Compound  Case  Method  Remark  Activation barrier (from the adsorbed state) [eV]  Transition-state energy (relative to the separated reactants) [eV]  Largest barrier from a minimum on the path itself [eV]
bare Pt(111) slab  reaction C4H9S* + H2 → BuSH + H* at a full inhibitor layer of butanethiol (bound by BuSH → C4H9S* + ½ H2; 5.4 per nm²), 1.67 nm² supercell  RPBE//r2SCAN+rVV10  r2SCAN+rVV10 missed its lab check on layers' densities and losses; a lower path may exist; the reference surface relaxed to a lower form  1.19  1.21  0.84